Calculated properties

DLPNO-CCSD(T)/CBS//B3LYP-D4 plus ωB97M-V/SMD solvation with no outer waters and a literature proton hydration energy run on dissociation of [Bi(NO3)(H2O)7]²⁺ into [Bi(NO3)(OH)(H2O)5]⁺, H2O and H⁺ in water, ligand, in any protonation state: nitrate (remark: the same calculation in ωB97M-V/SMD missed its lab check; the method's mean absolute error on like measurements is 4.4 log units) finished: ionisation constant pKa at 25 °C = -1.2
LC-ωPBE-D3(BJ)/SMD//B3LYP-D4 with no outer waters and a literature proton hydration energy run on dissociation step [Co(SO4)(H2O)5]⁺ = [Co(SO4)(OH)(H2O)4] + H⁺ (aqueous), ligand, in any protonation state: sulfate (remark: the same calculation in ωB97M-V/SMD missed its lab check; the method's mean absolute error on like measurements is 4.1 log units) finished: ionisation constant pKa at 25 °C = -0.2
r2SCAN-D4/SMD//B3LYP-D4 with 12 explicit outer waters run on the aqueous equilibrium [Co(CH2N5)2(H2O)4] ⇌ [Co(CH2N5)2(OH)(H2O)]⁻ + 2 H2O + H⁺, ligand, in any protonation state: 5-aminotetrazolate (remark: the same calculation in ωB97M-V/SMD missed its lab check; the method's mean absolute error on like measurements is 2.6 log units) finished: ionisation constant pKa at 25 °C = 6.8
LC-ωPBE-D3(BJ)/SMD//B3LYP-D4 with no outer waters and a literature proton hydration energy run on acid ionization [TaF2(OH)3(H2O)](aq) ⇌ H⁺(aq) + [TaOF2(OH)2(H2O)]⁻(aq) (remark: the same calculation in ωB97M-V/SMD missed its lab check; the method's mean absolute error on like measurements is 4.1 log units) finished: ionisation constant pKa at 25 °C = 5.0
ωB97M-V/SMD//B3LYP-D4 with no outer waters and a literature proton hydration energy run on the aqueous equilibrium [Y(H2PO4)(H2O)7]²⁺ + H2O ⇌ [Y(HPO4)(H2O)8]⁺ + H⁺, ligand, in any protonation state: phosphate (remark: this method missed its lab check; the method's mean absolute error on like measurements is 4.1 log units) finished: ionisation constant pKa at 25 °C = 4.1, standard Gibbs energy of reaction (Δ_rG°) at 25 °C = 23.3 kJ/mol
ωB97M-V/SMD//B3LYP-D4 with 12 explicit outer waters run on dissociation step [Mg(C2H4NO2)(H2O)4]⁺ = [Mg(C2H4NO2)(OH)(H2O)3] + H⁺ (aqueous), ligand, in any protonation state: glycinate (remark: this method missed its lab check; the method's mean absolute error on like measurements is 1.6 log units) finished: ionisation constant pKa at 25 °C = 10.0, standard Gibbs energy of reaction (Δ_rG°) at 25 °C = 57.0 kJ/mol
PBE0-D3(BJ)/SMD//B3LYP-D4 with 12 explicit outer waters run on dissociation of [Bi(C4H4O6)(H2O)5]⁺ into [Bi(C4H3O6)(H2O)3], 2 H2O and H⁺ in aqueous solution, ligand, in any protonation state: L-tartrate (remark: the same calculation in ωB97M-V/SMD missed its lab check; the method's mean absolute error on like measurements is 2.2 log units) finished: ionisation constant pKa at 25 °C = -0.7
r2SCAN-D4/SMD//B3LYP-D4 with no outer waters and a literature proton hydration energy run on dissociation step [Ce(C4H4O6)(H2O)6]⁺ = [Ce(C4H4O6)(OH)(H2O)5] + H⁺ (aqueous), ligand, in any protonation state: L-tartrate (remark: the same calculation in ωB97M-V/SMD missed its lab check; the method's mean absolute error on like measurements is 4.0 log units; Ce's f orbital was held fixed, which can move it by several kJ/mol) finished: ionisation constant pKa at 25 °C = 10.1
LC-ωPBE-D3(BJ)/SMD//B3LYP-D4 with no outer waters and a literature proton hydration energy run on the aqueous equilibrium [Fe(C4H4O6)(H2O)3] + H2O ⇌ [Fe(C4H4O6)(OH)(H2O)3]⁻ + H⁺, ligand, in any protonation state: L-tartrate (remark: the same calculation in ωB97M-V/SMD missed its lab check; the method's mean absolute error on like measurements is 4.1 log units) finished: ionisation constant pKa at 25 °C = 14.3
ωB97M-V/C-PCM//B3LYP-D4 with no outer waters and a literature proton hydration energy run on ionization of [Pd(C2H7NO)(H2O)2]²⁺ in water to H⁺ and the conjugate base [Pd(C2H6NO)(H2O)2]⁺, ligand, in any protonation state: ethanolamine (remark: the same calculation in ωB97M-V/SMD missed its lab check) finished: ionisation constant pKa at 25 °C = -4.4
r2SCAN-D4/SMD//B3LYP-D4 with no outer waters and a literature proton hydration energy run on the aqueous equilibrium [Co(C2H8N2)(H2O)4]³⁺ ⇌ [Co(C2H8N2)(OH)(H2O)3]²⁺ + H⁺, ligand, in any protonation state: ethylenediamine (remark: the same calculation in ωB97M-V/SMD missed its lab check; the method's mean absolute error on like measurements is 4.0 log units) finished: ionisation constant pKa at 25 °C = -3.1
r2SCAN-D4/SMD//B3LYP-D4 with no outer waters and a literature proton hydration energy run on the aqueous equilibrium [TiO(H3SiO4)2(H2O)3] ⇌ [Ti(H3SiO4)2(OH)3(H2O)]⁻ + H⁺, ligand, in any protonation state: silicate (remark: the same calculation in ωB97M-V/SMD missed its lab check; the method's mean absolute error on like measurements is 4.0 log units) finished: ionisation constant pKa at 25 °C = 4.1
ωB97M-V/SMD//B3LYP-D4 with 12 explicit outer waters run on the aqueous equilibrium [Mn(C2O4)(H2O)4] ⇌ [Mn(C2O4)(OH)(H2O)3]⁻ + H⁺, ligand, in any protonation state: oxalate (remark: this method missed its lab check; the method's mean absolute error on like measurements is 1.6 log units) finished: ionisation constant pKa at 25 °C = 10.2, standard Gibbs energy of reaction (Δ_rG°) at 25 °C = 58.4 kJ/mol
ωB97M-V/C-PCM//B3LYP-D4 with no outer waters and a literature proton hydration energy run on dissociation step [Pd(C5H7O2)(H2O)2]⁺ = [Pd(C5H7O2)(OH)(H2O)] + H⁺ (aqueous), ligand, in any protonation state: acetylacetonate (remark: the same calculation in ωB97M-V/SMD missed its lab check; a structure keeps a stray imaginary mode) finished: ionisation constant pKa at 25 °C = 2.2
ωB97M-V/SMD//B3LYP-D4 with 12 explicit outer waters plus a DLPNO-CCSD(T) correction found without them run on the aqueous equilibrium [WO2(C2H4O2)2(OH)2] ⇌ [WO2(C2H3O2)2(OH)(H2O)]⁻ + H⁺, ligand, in any protonation state: acetate (remark: the same calculation in ωB97M-V/SMD missed its lab check; the method's mean absolute error on like measurements is 1.9 log units) finished: ionisation constant pKa at 25 °C = -1.2
r2SCAN-D4/SMD//B3LYP-D4 with no outer waters and a literature proton hydration energy run on solution-phase equilibrium [Sn(C2H7O7P2)(H2O)4]⁺ ⇄ [Sn(C2H6O7P2)(H2O)3] + H⁺ + H2O (solvent: water), ligand, in any protonation state: 1-hydroxyethane-1,1-diphosphonate (remark: the same calculation in ωB97M-V/SMD missed its lab check; the method's mean absolute error on like measurements is 4.0 log units) finished: ionisation constant pKa at 25 °C = -4.2
ωB97M-V/SMD//B3LYP-D4 with 12 explicit outer waters run on ionization of the monoanion [Te(C3H2O4)(OH)5]⁻ to the dianion [TeO(C3H2O4)(OH)4]²⁻ and H⁺ in aqueous media, ligand, in any protonation state: malonate (remark: this method missed its lab check; the method's mean absolute error on like measurements is 1.6 log units) finished: ionisation constant pKa at 25 °C = 6.1, standard Gibbs energy of reaction (Δ_rG°) at 25 °C = 35.0 kJ/mol
ωB97M-V/C-PCM//B3LYP-D4 with no outer waters and a literature proton hydration energy run on dissociation of [Zr(C2O4)(H2O)6]²⁺ into [Zr(C2O4)(OH)(H2O)4]⁺, H2O and H⁺ in water, ligand, in any protonation state: oxalate (remark: the same calculation in ωB97M-V/SMD missed its lab check) finished: ionisation constant pKa at 25 °C = -11.8
ωB97M-V/SMD//B3LYP-D4 with no outer waters and a literature proton hydration energy run on dissociation of [Ba(C6H5O2)(H2O)8]⁺ into [Ba(C6H4O2)(H2O)6], 2 H2O and H⁺ in aqueous solution, ligand, in any protonation state: catecholate (remark: this method missed its lab check; the method's mean absolute error on like measurements is 4.1 log units) finished: ionisation constant pKa at 25 °C = 10.3, standard Gibbs energy of reaction (Δ_rG°) at 25 °C = 58.6 kJ/mol
ωB97M-V/C-PCM//B3LYP-D4 with no outer waters and a literature proton hydration energy run on the aqueous equilibrium [TiCl(H2O)5]²⁺ ⇌ [TiCl(OH)(H2O)4]⁺ + H⁺ (remark: the same calculation in ωB97M-V/SMD missed its lab check) finished: ionisation constant pKa at 25 °C = -10.0
r2SCAN-D4/SMD//B3LYP-D4 with 12 explicit outer waters run on formation of [B(C6H5O7)(OH)]⁻ from aqueous [B(C6H6O7)(OH)(H2O)] with release of H2O and H⁺, ligand, in any protonation state: citrate (remark: the same calculation in ωB97M-V/SMD missed its lab check; the method's mean absolute error on like measurements is 2.6 log units) finished: ionisation constant pKa at 25 °C = 2.5
ωB97M-V/SMD//B3LYP-D4 with no outer waters and a literature proton hydration energy run on ionization of [Sr(NH2OH)(H2O)7]²⁺ in water to H⁺ and the conjugate base [Sr(NH2OH)(OH)(H2O)6]⁺, ligand, in any protonation state: hydroxylamine (remark: this method missed its lab check; the method's mean absolute error on like measurements is 4.1 log units) finished: ionisation constant pKa at 25 °C = 11.8, standard Gibbs energy of reaction (Δ_rG°) at 25 °C = 67.2 kJ/mol
PBE0-D3(BJ)/SMD//B3LYP-D4 with 12 explicit outer waters run on dissociation step [Au(NH2OH)(H2O)]⁺ = [Au(NH2OH)(OH)] + H⁺ (aqueous), ligand, in any protonation state: hydroxylamine (remark: the same calculation in ωB97M-V/SMD missed its lab check; the method's mean absolute error on like measurements is 2.2 log units) finished: ionisation constant pKa at 25 °C = 5.0
r2SCAN-D4/SMD//B3LYP-D4 with 12 explicit outer waters run on formation of [Zr(C4H3O6)(OH)2(H2O)2]⁻ from aqueous [Zr(C4H3O6)(OH)(H2O)4] with release of H2O and H⁺, ligand, in any protonation state: L-tartrate (remark: the same calculation in ωB97M-V/SMD missed its lab check; the method's mean absolute error on like measurements is 2.6 log units) finished: ionisation constant pKa at 25 °C = 2.0